Computed values

adsorbate-free β-Si3N4(0001), N atom (bonded to 2 C and Hf, and to Si of the surface; one of 2 alike) of intact adsorbed HfCp(NMe2)3, adsorbed at a surface density of 0.67 × 10¹⁴ per cm²; PBEsol ΔSCF on r²SCAN+rVV10 geometries (remark: its lab check passed, but had no case like this; the surface is metastable, as it has a lower form; partly dissociated, with a bond stretched by over 18%; at best metastable, as a reacted form is lower); N 1s binding energy (referenced to the vacuum level of the adsorbate-free surface, calibrated to one measured line): 404.91 eV; N 1s core-level shift with respect to the substrate line: 2.10 eV